alpha-cristobalite SiO2 (101) surface carrying 4.9 × 10¹⁴ single silanols/cm², band of the Si-O stretch of OH bonded to In and Si (one mode per cell) at the reacting site after the step O-H* + InMe3 → O-InMe2* + CH4, slab model with a cell area of 1.6 nm² / GGA-PBEsol (remark: the product may have lower forms) / mean bond length ⟨r⟩ of the stretching bonds: 1.667 Å
dimerized Si(100) (2×1) fully covered by NH2/H pairs, one per dimer, with the NH2 groups in line along one side of the row, I atom (bonded to Si) of intact adsorbed SiH2I2, adsorbate coverage of 0.85 per nm² / HSE06 ΔSCF on r²SCAN+rVV10 geometries (remark: its lab check passed, but had no case like this; at best metastable, as a reacted form is lower) / E_B(I 3d5/2) (adsorbate-free surface E_vac = 0, calibrated to one experimental line): 624.23 eV
amorphous In-Ga-O with In:Ga = 2:1, O atom (bonded to 2 In and 1 Ga at 1.86 to 2.21 Å), defect-free, melt-quenched sample 5 / r²SCAN with semicore states (remark: such values missed their lab check; a learned potential made the glass; the sign means little, as η is near 1) / C_Q (e²qQ/h) of ¹⁷O: 5.34 MHz
cubic molybdenum [#229], Mo-site V at an edge dislocation with b ∥ ⟨100⟩, dislocation with b = ⟨100⟩ lying along ⟨011⟩ in the (011) slip plane, defect–image distance 8.9 Å along the line / GGA-PBEsol / nearest-neighbor distance of V in the bulk: 2.69 Å / q_Löwdin(V), bulk: 0.31 e